DFT results

Formula & Symmetry & System & Functional & Remark & Result \\
\hline
monoclinic indium gallium zinc oxide & P2/m & Zn vacancy defect adjacent to a Ga-on-Zn antisite, an ordered alloy & HSE06 & - & binding energy of the complex (Ga_{Zn}^{•} + Vac_{Zn}′′ ⇌ (Ga_{Zn}–Vac_{Zn})′, energy cost of separating the pair) 0.89 eV \\
monoclinic hafnium(IV) oxide & - & oxygen–hafnium divacancy & HSE06 & v_Hf(-4) may not be converged & binding energy of the complex (E_F at midgap, energy cost of separating the pair) 3.44 eV \\
alpha-quartz SiO2 & P3221 & B on Si's site next to interstitial H & PBE0 & B_Si–H_i(-2) is lower with its parts further apart; the host may rearrange around B_Si–H_i(-2) & binding energy of the complex (B_{Si}′ + H_{i}′ ⇌ (B_{Si}–H_{i})′′, energy cost of separating the pair) -1.22 eV \\
c-boron nitride & - & C-for-N substitution adjacent to a Be-for-B substitution & PBE0 & - & binding energy of the complex (Be_{B}′ + C_{N}^{•} ⇌ (Be_{B}–C_{N})^{×}, energy cost of separating the pair) 1.55 eV; binding energy of the complex (Be_{B}′ + C_{N}^{×} ⇌ (Be_{B}–C_{N})′, energy cost of separating the pair) 0.42 eV; binding energy of the complex (Be_{B}′ + C_{N}′ ⇌ (Be_{B}–C_{N})′′, energy cost of separating the pair) -1.86 eV \\